Simulation summary

According to PET-MAD-S 1.6 (machine-learned potential), wurtzite H4NF has a bulk modulus of 32 GPa. According to PBE, W6PdZn (space group #123) (ε_[110] = -0.8%, uniaxial) has a density of states within about 0.2 eV of the Fermi level of 0.611 states/eV per atom, an energy relative to the unstrained cell of 0.606 meV/atom and a uniaxial stress, positive in tension of -1.416 GPa. At the PBEsol level, Ca2Sc2CAs2 (space group P-6m2) (+1.2% uniaxial strain along [0001]) shows an energy relative to the unstrained cell of 0.885 meV/atom and a uniaxial stress, positive in tension of 0.906 GPa. According to PBE, Hf3TiCN3 (space group P4mm) (-1% biaxial strain in the (110) plane) has a volume of 11 Å³ per atom.